Task: estimate the one-shot HSE06 on r²SCAN+rVV10 orbitals and geometries result for a t-HfO₂ (100) slab in vacuum (P42/nmc, 8 cation layers) (indices based on a 3.6 × 3.6 × 5.2 Å unit cell, -1.5% in-plane biaxial strain, no adsorbates) (remark: not checked against measurements; the film left that phase as it relaxed, and what it became depends on the search; the k-mesh can miss a band edge).
Answer: IP (average of both sides) 6.59 eV, average electron affinity (EA) of the top and bottom surfaces 1.28 eV and calculated bandgap energy (counting any surface states) 5.31 eV

Task: estimate the one-shot HSE06 on r²SCAN+rVV10 orbitals and geometries result for a freestanding (100)-oriented monoclinic Hf₀.₅Zr₀.₅O₂ (P21/c) thin film with a thickness of 6 cation layers (Hf planes alternating with Zr planes, HF coverage: 2 per 27 Å² cell on each face) (remark: this method missed its lab check; sensitive to the arrangement of H; the k-mesh can miss a band edge).
Answer: ionization energy from the bulk VBM averaged over both surfaces 8.67 eV

Task: estimate the one-shot HSE06 on r²SCAN+rVV10 orbitals and geometries result for a free-standing (111) film of 5 cation layers cut from monoclinic (P21/c) ZrO2 (1×2 cell, bare) (remark: this method missed its lab check; the k-mesh can miss a band edge).
Answer: ionization energy from the bulk VBM averaged over both surfaces 7.93 eV